Task: estimate the DD-r2SCANH result for Ag incorporated on the Pt sublattice (Ag(Pt)) in tetragonal Cs2PtH4 (cesium platinum hydride) (P4_2/mnm) (1/4 substitution).
Answer: calculated E_LUMO − E_HOMO 2.606 eV, total magnetization of the cell 1 μ_B and largest on-site spin moment 0.196 μ_B